Q: What does DFT-HSE06 give for InB3N3As (P3m1) (remark: doubtful: it relaxed to a cell whose proportions differ from the given one's by over 8%)?
A: The density of states within about 0.2 eV of the Fermi energy is 0.080 states/eV per atom.

Task: estimate the DFT-r2SCAN result for NaAgAlF₆ (No. 5) (remark: without LO-TO splitting).
Answer: top zone-centre optical mode 620 1/cm

When unstrained ZnS (4H, P63mc) is measured, the band gap is 3.85 eV.
Q: What does DFT-HSE06 give for 4H-ZnS (P63mc) (+2% uniaxial strain along [11-20])?
A: The computed minimum direct band gap is 3.353 eV.

Task: estimate the MS2 result for Ta₂RuAl (No. 71).
Answer: atomic volume 15.7 Å³/atom

Task: estimate the DFT-HSE06 result for CaAgCdSi2 (I-4m2).
Answer: atomic volume 20.3 Å³/atom

Q: What does DFT-HSE06 give for Cs₂K₂TiTe₄ (No. 21)?
A: The computed bandgap is 2.51 eV.

Q: What does WC give for Cr₅Al (No. 123) (remark: doubtful)?
A: The magnetic moment is 0.46 μB per atom.

Q: What does r²SCAN+rVV10 give for Pb2ZnO2Br2 (C2/m)?
A: The unit-cell parameter a is 11.60 Å, the b-axis lattice constant is 3.871 Å, the lattice parameter c is 7.792 Å, the crystallographic density Dx is 7.505 g/cm3, the average nearest-neighbor distance is 2.289 Å and the β (conventional cell) is 121.8 deg.

Task: estimate the DFT-HSE06 result for Y2Co4SiGeAs2 (Amm2).
Answer: atomic volume 15.4 Å³/atom

Q: What does PET-OMat-S (machine-learned potential) give for Hg₃Se₂Te (No. 156)?
A: The atomic volume is 32.8 Å³/atom.

Q: What does MACE-MPA-0 (machine-learned potential) give for SrMgHfPt₂ (No. 119)?
A: The elastic stiffness c44 is 24.64 GPa, the VRH Poisson's ratio is 0.344, the polycrystalline longitudinal sound velocity is 3.316 km/s, the aggregate shear-wave velocity VS is 1.618 km/s and the ΘD (elastic) is 190.2 K.

Task: estimate the HISS result for Ta₂MoN₃ (No. 155) (uniaxial strain ε = +2% along [0001]).
Answer: min. optical phonon freq. at Γ (imag. as negative) 168.1 1/cm

Task: estimate the DFT-r2SCAN result for MgWS4 (P2/c).
Answer: unit-cell parameter a 5.713 Å, b-axis lattice constant 7.170 Å, lattice parameter c 6.009 Å, crystallographic density Dx 4.538 g/cm3, average nearest-neighbor distance 2.324 Å and β (conventional cell) 90.73 deg

Task: estimate the DFT-PBEsol result for Ag₄AuSn (No. 5).
Answer: atomic volume 17.6 Å³/atom

Q: What does SOGGA give for YPt2Al3 (P6/mmm)?
A: The atomic volume is 17.1 Å³/atom.

Q: What does PBEsol+DMFT give for Ca₂ZrMnO₆ (No. 225) (same cell size and shape as Sr₂ZrMnO₆)?
A: The highest long-lived on-site d-electron moment in the paramagnetic (PM) phase is 2.937 Bohr magnetons and the highest instantaneous on-site magnetic moment of the d electrons is 3.138 Bohr magnetons.